DFT results

Within HSE06 with spin–orbit coupling, AlGaSb (Al fraction 0.5625)/InGaSb (In fraction 0.0625), (001) orientation, at the in-plane lattice constant of In0.0625Ga0.9375Sb is found to have a conduction band step from Al0.5625Ga0.4375Sb to In0.0625Ga0.9375Sb of -0.492 eV, a valence band step from In0.0625Ga0.9375Sb to Al0.5625Ga0.4375Sb of -0.269 eV, a theoretical energy gap of Al0.5625Ga0.4375Sb of 1.239 eV and a theoretical energy gap of In0.0625Ga0.9375Sb of 0.478 eV.
amorphous Ge0.5Ta0.5O1.93N0.21 on top of GaN was studied in dielectric-dependent PBE0 (remark: a learned potential made the glass), where its theoretical electronic band gap of the insulating layer equals 5.356 eV.
a bilayer with GeSe on top of WSe2 was studied in HSE06 with r2SCAN's spin-orbit shift, where its theoretical energy gap of WSe2 equals 1.720 eV and its theoretical energy gap of GeSe equals 1.819 eV.
AlSb/In0.25Ga0.75As0.4375Sb0.5625, (001) orientation, at the in-plane lattice constant of InAs was studied in HSE06 with spin–orbit coupling, where its conduction band step from AlSb to In0.25Ga0.75As0.4375Sb0.5625 equals -0.849 eV, its valence band step from In0.25Ga0.75As0.4375Sb0.5625 to AlSb equals -0.268 eV, its theoretical energy gap of AlSb equals 1.419 eV and its theoretical energy gap of In0.25Ga0.75As0.4375Sb0.5625 equals 0.303 eV.